Calculated properties

Compound, System, Theory, Remark, Result
bilayer of GaSe-type GaInS2 (S-Ga-In-S from the bottom) on HfSe2 with its upper layer shifted 5/6 of the cell's long diagonal from AbC CbbC stacking, "bottom-to-top lettering, capital letters mark anions, one common strained lattice for all layers, AbC AccA registry at 1/3", r2SCAN+rVV10, not checked against measurements, energy relative to AbC AccA stacking 49.11 meV per unit cell; vertical separation between the closest atomic planes of neighboring layers 3.515 Å; electrostatic potential offset between vacuum plateaus (top minus bottom) -316.1 mV
bilayer of GaSe-type GaInSe2 (Se-In-Ga-Se from the bottom) on ZrSe2 in AbC BaaB stacking, "bottom-up stacking notation, uppercase anions, strained into a commensurate 1×1 cell", rev-vdW-DF2, not checked against measurements; sensitive to the choice of valence shells, energy relative to AbC AccA stacking 17.21 meV per unit cell; vertical separation between the closest atomic planes of neighboring layers 3.121 Å
antiparallel bilayer of GaSe-type AlSe on HfSe2 in AbC CbbC stacking, "bottom-up stacking notation, uppercase anions, strained into a commensurate 1×1 cell", r2SCAN+rVV10, not checked against measurements, energy relative to AbC AccA stacking 69.60 meV per unit cell; vertical separation between the closest atomic planes of neighboring layers 3.851 Å; electrostatic potential offset between vacuum plateaus (top minus bottom) 116.7 mV
bilayer of GaSe-type GaInS2 (S-Ga-In-S from the bottom) on ZrS2 in AbC CbbC stacking, "bottom-up stacking notation, uppercase anions, strained into a commensurate 1×1 cell", HSE06-D3(BJ) on r2SCAN+rVV10 geometries, "not checked against measurements; sensitive to the layer spacing, which this method didn't relax", energy relative to AbC AccA stacking 103.21 meV per unit cell
bilayer of GaSe-type Ga2SSe (S-Ga-Ga-Se from the bottom) on ZrS2 with its upper layer shifted 5/6 of the cell's long diagonal from AbC CbbC stacking, "bottom-to-top lettering, capital letters mark anions, one common strained lattice for all layers, AbC AccA registry at 1/3", r2SCAN+rVV10, not checked against measurements, energy relative to AbC AccA stacking 46.13 meV per unit cell; vertical separation between the closest atomic planes of neighboring layers 3.438 Å; electrostatic potential offset between vacuum plateaus (top minus bottom) 307.2 mV